DFT results

DFT-r2SCAN gives trigonal NbW2 (10-10) (space group P-3m1) (3.9 Å thick film) an average distance from each atom to its closest neighbor of 2.497 Å, an extent of the slab's atomic coordinates along the surface normal of 2.280 Å and a shortest interatomic distance of 2.368 Å.

DFT-HSE06 gives the (311) surface of RaF2 (space group Fm-3m) (9.5 Å film) an average distance from each atom to its closest neighbor of 2.590 Å, an extent of the slab's atomic coordinates along the surface normal of 8.308 Å and a shortest interatomic distance of 2.488 Å.

DFT-r2SCAN predicts that tetragonal CaPdMnGe2 (100) (space group I-4m2) (6.2 Å thick film) has an average distance from each atom to its closest neighbor of 2.598 Å, an extent of the slab's atomic coordinates along the surface normal of 4.401 Å and a shortest interatomic distance of 2.447 Å.

DFT-r2SCAN predicts that the (100) surface of Cu3SbTe4 (space group I-42m) (12.1 Å film) has an average distance from each atom to its closest neighbor of 2.556 Å, an extent of the slab's atomic coordinates along the surface normal of 11.75 Å and a shortest interatomic distance of 2.484 Å.

DFT-PBEsol predicts that orthorhombic FeCo3Pd3 (010) (space group Imm2) (5.3 Å thick film) has an average distance from each atom to its closest neighbor of 2.494 Å, an extent of the slab's atomic coordinates along the surface normal of 3.736 Å and a shortest interatomic distance of 2.375 Å.

DFT-HSE06 predicts that trigonal FrRb2Br3 (10-10) (space group P-3m1) (17.1 Å thick film) has an average distance from each atom to its closest neighbor of 3.398 Å, an extent of the slab's atomic coordinates along the surface normal of 15.79 Å and a shortest interatomic distance of 3.204 Å.

DFT-PBEsol gives orthorhombic Au5Ag4In2 (010) (space group Pbam) (9.3 Å thick film) an average distance from each atom to its closest neighbor of 2.808 Å, an extent of the slab's atomic coordinates along the surface normal of 7.981 Å and a shortest interatomic distance of 2.775 Å.

DFT-r2SCAN predicts that trigonal TaNbCN (11-20) (space group P3m1) (7.4 Å thick film) has an average distance from each atom to its closest neighbor of 2.131 Å, an extent of the slab's atomic coordinates along the surface normal of 5.785 Å and a shortest interatomic distance of 2.002 Å.

DFT-r2SCAN gives orthorhombic NbNi4 (001) (space group Imma) (18.3 Å thick film) an average distance from each atom to its closest neighbor of 2.422 Å, an extent of the slab's atomic coordinates along the surface normal of 17.02 Å and a shortest interatomic distance of 2.336 Å.

DFT-PBEsol gives a thin film exposing the (101) face of BaRu2As2 (≈8-Å-thick layer with the outermost As substituted by Bi, indices in the ordered crystal's lattice basis) an average distance from each atom to its closest neighbor of 2.617 Å, a thickness between the outermost atoms of 7.577 Å and a nearest-neighbour distance from a substitution site to the rest of the slab of 2.641 Å.

DFT-r2SCAN gives tetragonal InAlS2 (100) (space group I4/mcm) (7.8 Å thick film) an average distance from each atom to its closest neighbor of 2.368 Å, an extent of the slab's atomic coordinates along the surface normal of 6.103 Å and a shortest interatomic distance of 2.250 Å.

DFT-r2SCAN gives cubic LiZrPtGa (110) (space group F-43m) (8.9 Å thick film) an average distance from each atom to its closest neighbor of 2.624 Å, an extent of the slab's atomic coordinates along the surface normal of 9.449 Å and a shortest interatomic distance of 2.545 Å.

DFT-r2SCAN gives monoclinic Na3BiO4 (010) (space group P2/c) (13.4 Å thick film) an average distance from each atom to its closest neighbor of 2.183 Å, an extent of the slab's atomic coordinates along the surface normal of 11.72 Å and a shortest interatomic distance of 2.033 Å.

DFT-r2SCAN predicts that wurtzite aluminium arsenide (11-20) (space group P6_3mc) (6.0 Å thick film) has an average distance from each atom to its closest neighbor of 2.426 Å, an extent of the slab's atomic coordinates along the surface normal of 4.401 Å and a shortest interatomic distance of 2.399 Å.

DFT-PBEsol gives a thin film exposing the (110) face of YInBi2 (thickness of about 9 Å, with substitution of the outermost Y by Lu) an average distance from each atom to its closest neighbor of 3.154 Å, a thickness between the outermost atoms of 6.030 Å and a nearest-neighbour distance from a substitution site to the rest of the slab of 3.130 Å.

DFT-r2SCAN gives the (001) surface of A15 Fe (space group Pm-3n) (7.2 Å film) an average distance from each atom to its closest neighbor of 2.327 Å, an extent of the slab's atomic coordinates along the surface normal of 6.898 Å and a shortest interatomic distance of 2.262 Å.

DFT-r2SCAN predicts that the (100) surface of Ca2Pd6Sb (space group C2/m) (19.0 Å film) has an average distance from each atom to its closest neighbor of 2.676 Å, an extent of the slab's atomic coordinates along the surface normal of 17.04 Å and a shortest interatomic distance of 2.541 Å.

DFT-PBEsol gives tetragonal Fe2CoPt (100) (space group I-4m2) (7.2 Å thick film) an average distance from each atom to its closest neighbor of 2.460 Å, an extent of the slab's atomic coordinates along the surface normal of 5.482 Å and a shortest interatomic distance of 2.405 Å.

DFT-r2SCAN predicts that the (100) surface of RuNiCuAl2 (space group I4mm) (8.9 Å film) has an average distance from each atom to its closest neighbor of 2.455 Å, an extent of the slab's atomic coordinates along the surface normal of 7.239 Å and a shortest interatomic distance of 2.391 Å.

DFT-r2SCAN predicts that the (100) surface of RhCu2In (space group I-4m2) (5.8 Å film) has an average distance from each atom to its closest neighbor of 2.589 Å, an extent of the slab's atomic coordinates along the surface normal of 4.352 Å and a shortest interatomic distance of 2.515 Å.

DFT-r2SCAN predicts that monoclinic Zr2VTe4 (110) (space group C2/m) (11.2 Å thick film) has an average distance from each atom to its closest neighbor of 2.789 Å, an extent of the slab's atomic coordinates along the surface normal of 10.72 Å and a shortest interatomic distance of 2.743 Å.

HSE06+D3 predicts that a two-dimensional (2D) nanosheet of monoclinic HfSn3S5Se3 (space group Pm) (2 monolayers) has an average distance from each atom to its closest neighbor of 2.570 Å, a thickness between the outermost atoms of 9.456 Å and an average interlayer spacing of 6.262 Å.

DFT-r2SCAN gives trigonal Y3PTe2 (10-10) (space group P-3m1) (7.1 Å thick film) an average distance from each atom to its closest neighbor of 2.864 Å, an extent of the slab's atomic coordinates along the surface normal of 6.454 Å and a shortest interatomic distance of 2.731 Å.

DFT-r2SCAN gives monoclinic Hf2Nb3C2N3 (100) (space group C2/m) (18.4 Å thick film) an average distance from each atom to its closest neighbor of 2.141 Å, an extent of the slab's atomic coordinates along the surface normal of 17.20 Å and a shortest interatomic distance of 1.957 Å.

DFT-PBEsol predicts that monoclinic Mn5Fe2 (110) (space group C2/c) (7.9 Å thick film) (remark: doubtful) has an average distance from each atom to its closest neighbor of 2.343 Å, an extent of the slab's atomic coordinates along the surface normal of 7.574 Å and a shortest interatomic distance of 2.269 Å.

DFT-HSE06 gives orthorhombic In2GaAs3 (100) (space group Cmc2_1) (12.3 Å thick film) an average distance from each atom to its closest neighbor of 2.528 Å, an extent of the slab's atomic coordinates along the surface normal of 11.67 Å and a shortest interatomic distance of 2.387 Å.

DFT-HSE06 predicts that cubic Tl2ReCl6 (111) (space group Fm-3m) (22.5 Å thick film) (remark: not the ground state) has an average distance from each atom to its closest neighbor of 2.599 Å, an extent of the slab's atomic coordinates along the surface normal of 20.06 Å and a shortest interatomic distance of 2.342 Å.

DFT-HSE06 predicts that trigonal InAlPSb (11-20) (space group P3m1) (8.5 Å thick film) has an average distance from each atom to its closest neighbor of 2.509 Å, an extent of the slab's atomic coordinates along the surface normal of 7.662 Å and a shortest interatomic distance of 2.297 Å.

DFT-r2SCAN gives monoclinic Au2Cu3Al2 (001) (space group C2/m) (6.3 Å thick film) an average distance from each atom to its closest neighbor of 2.539 Å, an extent of the slab's atomic coordinates along the surface normal of 4.746 Å and a shortest interatomic distance of 2.493 Å.

DFT-r2SCAN predicts that monoclinic Sr4GaBi (110) (space group C2/c) (15.1 Å thick film) has an average distance from each atom to its closest neighbor of 3.241 Å, an extent of the slab's atomic coordinates along the surface normal of 12.41 Å and a shortest interatomic distance of 3.138 Å.

DFT-r2SCAN predicts that the (101) surface of Zr4CoPd (space group P4/mcc) (8.2 Å film) has an average distance from each atom to its closest neighbor of 2.612 Å, an extent of the slab's atomic coordinates along the surface normal of 6.925 Å and a shortest interatomic distance of 2.472 Å.

DFT-r2SCAN predicts that the (11-20) surface of Cd2Hg3S2Te3 (space group R3m) (6.6 Å film) has an average distance from each atom to its closest neighbor of 2.642 Å, an extent of the slab's atomic coordinates along the surface normal of 5.149 Å and a shortest interatomic distance of 2.471 Å.